With DFT (r2SCAN), we obtain for SrMg2H6 (space group P4/mmm) a directional harmonic mean hole mass ⟨1/mh*⟩⁻¹ of 0.643 m_e.
Calculations on rubidium calcium antimonide (RbCaSb) (space group P4/nmm, tetragonal) with hybrid DFT (HSE06) yield an atomic volume of 41.4 Å³ per atom.
Calculations on MgTiRhIn (space group F-43m) with PET-OMAD-S+D3(BJ) (machine-learned potential) (remark: without LO-TO splitting) yield an ω_max(Γ) of 327 cm-1.
With DFT (r2SCAN), we obtain for In3GaAs2Sb2 (space group Cm, monoclinic) a unit-cell edge length a of 14.59 angstrom, a lattice constant b of 4.402 angstrom, a lattice parameter c of 7.641 angstrom, a mass per unit volume of 5.550 g/cc, a nearest-neighbor distance averaged over all atoms of 2.605 angstrom and an interaxial angle β in the conventional cell of 99.98 °.